Mg2AlSbO6 (R3) | r²SCAN | spontaneous polarization P_s: 68.9 μC cm⁻² | upper bound on the polarization switching barrier: 74.9 meV atom⁻¹ | polar well depth ΔE per atom (upper bound): 40.2 meV atom⁻¹ | upper bound on the theoretical polarization switching field: 62.2 MV/cm | energy of the nonpolar reference structure relative to the polar phase: 40.2 meV atom⁻¹
Sr3CaTi4O12 (C2) | r²SCAN | spontaneous polarization P_s: 16.0 μC cm⁻² | upper bound on the polarization switching barrier: 7.8 meV atom⁻¹ | polar well depth ΔE per atom (upper bound): 7.8 meV atom⁻¹ | upper bound on the theoretical polarization switching field: 10.2 MV/cm | energy of the nonpolar reference structure relative to the polar phase: 7.8 meV atom⁻¹
bismuth copper tungsten oxide BiCuW2O8 (P-1, #2) | r²SCAN | spontaneous polarization P_s: 0.0 μC cm⁻²
Nd4O4Se3 (Amm2) | r²SCAN (remark: 4f levels left out) | spontaneous polarization P_s: 4.4 μC cm⁻² | upper bound on the polarization switching barrier: 4.5 meV atom⁻¹ | polar well depth ΔE per atom (upper bound): 4.5 meV atom⁻¹ | upper bound on the theoretical polarization switching field: 14.2 MV/cm | energy of the nonpolar reference structure relative to the polar phase: 4.5 meV atom⁻¹
GaAl2P3O12 (C2, #5) | r²SCAN | spontaneous polarization P_s: 0.4 μC cm⁻² | upper bound on the polarization switching barrier: 24.1 meV atom⁻¹ | polar well depth ΔE per atom (upper bound): 24.1 meV atom⁻¹ | energy of the nonpolar reference structure relative to the polar phase: 24.1 meV atom⁻¹
YNi2SbO6 (R3) | r2SCAN+U | spontaneous polarization P_s: 81.9 μC cm⁻² | upper bound on the polarization switching barrier: 205 meV atom⁻¹ | polar well depth ΔE per atom (upper bound): 61.6 meV atom⁻¹ | upper bound on the theoretical polarization switching field: 115 MV/cm | energy of the nonpolar reference structure relative to the polar phase: 61.6 meV atom⁻¹
Ba2FeInO5 (Imma) | r2SCAN+U | spontaneous polarization P_s: 0.0 μC cm⁻²
Ba8In8O19 (Cm) | r²SCAN | spontaneous polarization P_s: 3.2 μC cm⁻² | upper bound on the polarization switching barrier: 10.9 meV atom⁻¹ | polar well depth ΔE per atom (upper bound): 10.9 meV atom⁻¹ | upper bound on the theoretical polarization switching field: 53.8 MV/cm | energy of the nonpolar reference structure relative to the polar phase: 10.9 meV atom⁻¹
zirconium(IV) selenide (P63mc, #186) | r2SCAN+rVV10 | spontaneous polarization P_s: 0.6 μC cm⁻² | upper bound on the polarization switching barrier: 4.7 meV atom⁻¹ | polar well depth ΔE per atom (upper bound): 4.7 meV atom⁻¹ | energy of the nonpolar reference structure relative to the polar phase: 4.7 meV atom⁻¹
Mg2TeS (P3m1, #156) | r2SCAN+rVV10 | spontaneous polarization P_s: 48.3 μC cm⁻² | upper bound on the polarization switching barrier: 125 meV atom⁻¹ | polar well depth ΔE per atom (upper bound): 125 meV atom⁻¹ | upper bound on the theoretical polarization switching field: 35.9 MV/cm | energy of the nonpolar reference structure relative to the polar phase: 125 meV atom⁻¹
MgZnTe2 (Cm) | r2SCAN+rVV10 | spontaneous polarization P_s: 47.2 μC cm⁻² | upper bound on the polarization switching barrier: 206 meV atom⁻¹ | polar well depth ΔE per atom (upper bound): 74.4 meV atom⁻¹ | upper bound on the theoretical polarization switching field: 70.8 MV/cm | energy of the nonpolar reference structure relative to the polar phase: 74.4 meV atom⁻¹
bismuth magnesium zirconium oxide Bi2MgZrO6 (R3, #146) | r²SCAN | spontaneous polarization P_s: 107 μC cm⁻² | upper bound on the polarization switching barrier: 152 meV atom⁻¹ | polar well depth ΔE per atom (upper bound): 38.8 meV atom⁻¹ | upper bound on the theoretical polarization switching field: 51.2 MV/cm | energy of the nonpolar reference structure relative to the polar phase: 38.8 meV atom⁻¹
double perovskite Ti2MnCaO6 (P42mc, #105) | r2SCAN+U | spontaneous polarization P_s: 31.9 μC cm⁻² | upper bound on the polarization switching barrier: 2.9 meV atom⁻¹ | polar well depth ΔE per atom (upper bound): 2.9 meV atom⁻¹ | upper bound on the theoretical polarization switching field: 2.1 MV/cm | energy of the nonpolar reference structure relative to the polar phase: 2.9 meV atom⁻¹
CuMg2TeO6 (P1) | r²SCAN | spontaneous polarization P_s: 65.2 μC cm⁻² | upper bound on the polarization switching barrier: 68.5 meV atom⁻¹ | polar well depth ΔE per atom (upper bound): 21.6 meV atom⁻¹ | upper bound on the theoretical polarization switching field: 54.7 MV/cm | energy of the nonpolar reference structure relative to the polar phase: 21.6 meV atom⁻¹
orthorhombic barium indium oxide | r²SCAN | spontaneous polarization P_s: 27.5 μC cm⁻² | upper bound on the polarization switching barrier: 68.5 meV atom⁻¹ | polar well depth ΔE per atom (upper bound): 68.5 meV atom⁻¹ | upper bound on the theoretical polarization switching field: 36.7 MV/cm | energy of the nonpolar reference structure relative to the polar phase: 68.5 meV atom⁻¹
barium strontium zinc arsenide BaSrZnAs2 (Cmc21, #36) | r2SCAN+rVV10 | spontaneous polarization P_s: 10.8 μC cm⁻² | upper bound on the polarization switching barrier: 41.3 meV atom⁻¹ | polar well depth ΔE per atom (upper bound): 41.3 meV atom⁻¹ | upper bound on the theoretical polarization switching field: 29.5 MV/cm | energy of the nonpolar reference structure relative to the polar phase: 41.3 meV atom⁻¹
Sr5As2OSe (Cmc21, #36) | r2SCAN+rVV10 | spontaneous polarization P_s: 15.0 μC cm⁻² | upper bound on the polarization switching barrier: 29.9 meV atom⁻¹ | polar well depth ΔE per atom (upper bound): 29.9 meV atom⁻¹ | upper bound on the theoretical polarization switching field: 31.6 MV/cm | energy of the nonpolar reference structure relative to the polar phase: 29.9 meV atom⁻¹
wurtzite beryllium telluride | r²SCAN | spontaneous polarization P_s: 58.5 μC cm⁻² | upper bound on the polarization switching barrier: 225 meV atom⁻¹ | polar well depth ΔE per atom (upper bound): 225 meV atom⁻¹ | upper bound on the theoretical polarization switching field: 47.0 MV/cm | energy of the nonpolar reference structure relative to the polar phase: 225 meV atom⁻¹
Bi7Ta3O18 (P1) | r²SCAN | spontaneous polarization P_s: 9.7 μC cm⁻² | upper bound on the polarization switching barrier: 1.9 meV atom⁻¹ | polar well depth ΔE per atom (upper bound): 1.2 meV atom⁻¹ | upper bound on the theoretical polarization switching field: 7.2 MV/cm | energy of the nonpolar reference structure relative to the polar phase: 1.2 meV atom⁻¹
AgFeSe2O6 (Pna21, #33) | r2SCAN+U | spontaneous polarization P_s: 1.1 μC cm⁻² | upper bound on the polarization switching barrier: 4.4 meV atom⁻¹ | polar well depth ΔE per atom (upper bound): 4.4 meV atom⁻¹ | upper bound on the theoretical polarization switching field: 73.2 MV/cm | energy of the nonpolar reference structure relative to the polar phase: 4.4 meV atom⁻¹
strontium zinc fluoride SrZnF4 (Cmc21, #36) | r²SCAN | spontaneous polarization P_s: 10.2 μC cm⁻² | upper bound on the polarization switching barrier: 31.6 meV atom⁻¹ | polar well depth ΔE per atom (upper bound): 31.6 meV atom⁻¹ | upper bound on the theoretical polarization switching field: 55.6 MV/cm | energy of the nonpolar reference structure relative to the polar phase: 31.6 meV atom⁻¹
γ-MgH2 (Pbcn) | r²SCAN | spontaneous polarization P_s: 0.0 μC cm⁻²
CuK2P4O12 (Cc, #9) | r²SCAN | spontaneous polarization P_s: 2.0 μC cm⁻² | upper bound on the polarization switching barrier: 11.7 meV atom⁻¹ | polar well depth ΔE per atom (upper bound): 11.7 meV atom⁻¹ | upper bound on the theoretical polarization switching field: 118 MV/cm | energy of the nonpolar reference structure relative to the polar phase: 11.7 meV atom⁻¹
C16H6AuCuF10N2 (P1, #1) | r2SCAN+rVV10 | spontaneous polarization P_s: 1.8 μC cm⁻² | upper bound on the polarization switching barrier: 0.3 meV atom⁻¹ | polar well depth ΔE per atom (upper bound): 0.3 meV atom⁻¹ | upper bound on the theoretical polarization switching field: 3.8 MV/cm | energy of the nonpolar reference structure relative to the polar phase: 0.3 meV atom⁻¹
strontium pyrotantalate (Cmc21, #36) | r²SCAN | spontaneous polarization P_s: 3.8 μC cm⁻² | upper bound on the polarization switching barrier: 0.0 meV atom⁻¹ | polar well depth ΔE per atom (upper bound): 0.0 meV atom⁻¹ | energy of the nonpolar reference structure relative to the polar phase: 0.0 meV atom⁻¹
potassium technetium chloride KTcCl3 (C2/c, #15) | r2SCAN+rVV10 | spontaneous polarization P_s: 0.0 μC cm⁻²
mercury zinc selenide HgZn3Se4 (Pmn21, #31) | r2SCAN+rVV10 | spontaneous polarization P_s: 56.5 μC cm⁻² | upper bound on the polarization switching barrier: 183 meV atom⁻¹ | polar well depth ΔE per atom (upper bound): 183 meV atom⁻¹ | upper bound on the theoretical polarization switching field: 35.5 MV/cm | energy of the nonpolar reference structure relative to the polar phase: 183 meV atom⁻¹
copper chromium hafnium sulfide CuCrHfS4 (Imma, #74) | r²SCAN | spontaneous polarization P_s: 0.0 μC cm⁻²
MgHfO3 (R3c) | r²SCAN | spontaneous polarization P_s: 80.2 μC cm⁻² | upper bound on the polarization switching barrier: 96.0 meV atom⁻¹ | polar well depth ΔE per atom (upper bound): 96.0 meV atom⁻¹ | upper bound on the theoretical polarization switching field: 26.2 MV/cm | energy of the nonpolar reference structure relative to the polar phase: 96.0 meV atom⁻¹
W2SeS3 (P-6m2, #187) | r2SCAN+rVV10 | spontaneous polarization P_s: 0.0 μC cm⁻²